Task: estimate the HSE06+D3 result for monoclinic C14H18Ag2Cl4N2 (space group C2/m, No. 12) (-3% biaxial strain in the (001) plane).
Answer: computed smallest direct gap 1.613 eV, energy relative to the unstrained cell 2.007 meV/atom and mean in-plane stress, positive in tension -0.916 GPa

Q: What does HSE give for rhombohedral AuCa2O2Cl (space group R-3m, No. 166) (+1% biaxial strain in the (0001) plane)?
A: The computed smallest direct gap is 4.087 eV, the energy relative to the unstrained cell is 1.507 meV/atom and the mean in-plane stress, positive in tension is 1.251 GPa.

Task: estimate the sX-LDA result for C12H8O4S4 (space group C2221) (+2.4% biaxial strain in the (001) plane).
Answer: computed smallest direct gap 2.123 eV

Q: What does GW (G0W0 from r2SCAN) give for Bi3NbO7 (space group C2221) (+1.6% biaxial strain in the (010) plane)?
A: The computed smallest direct gap is 3.046 eV.

Q: What does GW (G0W0 from r2SCAN) give for weberite-type NbLa3O7 (space group Pnma, No. 62) (-1.2% biaxial strain in the (100) plane)?
A: The computed smallest direct gap is 4.706 eV.

Task: estimate the r²SCAN result for triclinic Hg2AuAg3O8 (space group P-1, No. 2).
Answer: computed smallest direct gap 0.943 eV

Q: What does HSE06+D3(BJ) give for monoclinic bismuth disulfide (space group C2/m, No. 12) (+1.6% uniaxial strain along [001], other dimensions held)?
A: The computed smallest direct gap is 1.982 eV.

Q: What does HSE give for trigonal Al4In2As3P3 (space group P3m1, No. 156) (+0.75% biaxial strain in the (0001) plane)?
A: The computed smallest direct gap is 1.851 eV, the hole mass (harmonic mean over directions) is 0.295 m_e, the energy relative to the unstrained cell is 1.259 meV/atom and the mean in-plane stress, positive in tension is 1.157 GPa.

Q: What does vdW-DF3-opt2 give for orthorhombic C10H4F2O2Se (space group Pnma, No. 62)?
A: The computed smallest direct gap is 3.298 eV.

Q: What does WC give for tetragonal Al7PSb6 (space group I-4m2, No. 119) (+1.5% uniaxial strain along [100], other dimensions held)?
A: The computed smallest direct gap is 0.737 eV.

Q: What does LC-ωPBE give for tetragonal CdNa2SiS4 (space group I-42m, No. 121)?
A: The computed smallest direct gap is 8.732 eV.

Task: estimate the DFT-LDA result for BaSrS2O8 (space group P-3m1).
Answer: computed smallest direct gap 4.872 eV